DFT results

DFT (LDA) predicts that SnMoO4 [Cmmm] has a net spin moment of 0.30 μ_B/atom.
PBEsol+D3 predicts that H12CuGeN2O6 [P-1] (at the lattice parameters of H12CuSnN2O6) has a net spin moment of 0.05 μ_B/atom.
PBE+U gives EuRh2Sn4 [Cmcm] a net spin moment of 1.01 μ_B/atom.
DFT (r2SCAN) gives spinel manganese dioxide a net spin moment of 1.00 μ_B/atom.
TPSS predicts that TiNbVN3 [Imm2] has a net spin moment of 0.16 μ_B/atom.
DFT (PBEsol) predicts that FeNi3Si2 [P-3m1] (on the lattice of PdNi3Si2) has a net spin moment of 0.28 μ_B/atom.
DFT (PBE) predicts that Co4Pd [Cmcm] (-1.5% [100] uniaxial strain) has a net spin moment of 1.45 μ_B/atom.
DFT (PBEsol) gives ScV3As5 [P-62m] a net spin moment of 0.30 μ_B/atom.
DFT (PBE) gives a 2D sheet of SnGeRhVTe6 (+1.2% in-plane biaxial strain) a net spin moment of 0.20 μ_B/atom.
Experiment gives LaCoO3 (perovskite, pseudocubic) a saturation moment per atom of 0.7 μB (10 K, per Co, at 25 kOe in plane; epitaxial film, tensile-strained on SrTiO3/Si(100), SQUID magnetometry). DFT (PBE) predicts that lanthanum cobaltite [Imma] has a net spin moment of 0.27 μ_B/atom.
DFT (PBEsol) gives Pb2SbVO6 [Pmm2] (+1% [010] uniaxial strain) a net spin moment of 0.12 μ_B/atom.
DFT (r2SCAN) gives MoReTe4 [P-6m2] a net spin moment of 0.16 μ_B/atom.
DFT (r2SCAN) predicts that CuIn2SnO6 [P-6m2] (+0.5% biaxial strain in the (0001) plane) has a net spin moment of 0.12 μ_B/atom.
hybrid DFT (HSE06) predicts that MnIn2O4 [Fd-3m] ((001) in-plane biaxial strain of -1.5%) has a net spin moment of 0.00 μ_B/atom.
DFT (r2SCAN) gives V6AuSi [Pm-3] a net spin moment of 0.41 μ_B/atom.
DFT (PBEsol) predicts that stannite-type CFTSe has a net spin moment of 0.00 μ_B/atom.
DFT (r2SCAN) gives Cr7HgO12 [R-3] a net spin moment of 1.00 μ_B/atom.
DFT (LDA) gives Mg6CoNi2 [P2] a net spin moment of 0.00 μ_B/atom.
DFT (PBE) gives FeInO3 [R32] (at 4 GPa) a net spin moment of 0.00 μ_B/atom.
DFT (PBEsol) predicts that Ba2MnCdO4 [P4/mmm] ((001) in-plane biaxial strain of -1.2%) has a net spin moment of 0.00 μ_B/atom.
LDA+U predicts that TiCu3O4 [P2/m] (P = 4.5 GPa) has a net spin moment of 0.12 μ_B/atom.
PBE+U predicts that Rb3CoNi2F9 [P63/mmc] has a net spin moment of 0.00 μ_B/atom.
DFT (r2SCAN) predicts that praseodymium cuprate [I4/mmm] has a net spin moment of 0.50 μ_B/atom.
DFT (PBEsol) predicts that monoclinic gadolinia [C2/m] (-3.6% (001) biaxial strain, out-of-plane dimension fixed) has a net spin moment of 2.80 μ_B/atom.